Al₅Mo₇N₁₄ in C222₁, no. 20, dilute O dopant by r²SCAN → O_N defect relaxation volume ΔV_rel 1.5 Å^3